| compound | method | remark | diffusion barrier for hops on the terrace above the step [eV] | edge-diffusion activation barrier at the lower step edge (hop mechanism) [eV] | E_hop for descent over the step (from the upper edge) [eV] | ES barrier for descent by hopping, E_saddle(step) − E_saddle(terrace) [eV] | push-out barrier for step descent, from the upper edge [eV] | Ehrlich–Schwoebel barrier for exchange (step-descent saddle energy minus terrace saddle energy) [eV] |
|---|---|---|---|---|---|---|---|---|
| isolated Ta(ads) at step B (triangular microfacet) of Ru(0001) | RPBE | the same calculation in r2SCAN+rVV10 missed its lab check on barriers | 0.484 | 0.636 | 0.364 | 0.080 | 0.488 | 0.204 |